Calculated properties

| Formula | System | Theory | Remark | ε(+2/0) above the valence band of orthorhombic-phase Hf0.5Zr0.5O2 [eV] | ε(0/-1) above the valence band of orthorhombic-phase Hf0.5Zr0.5O2 [eV] | ε(-3/-4) above the valence band of orthorhombic-phase Hf0.5Zr0.5O2 [eV] |
|---|---|---|---|---|---|---|
| V_O–2H complex near the o-Hf0.5Zr0.5O2(100)/a-SiO2 interface | 5.9 Å from interface 1, on the orthorhombic Hf0.5Zr0.5O2 side | hybrid DFT (HSE06) | one site in one model; this method missed its lab check | 3.42 | 4.91 | 5.51 |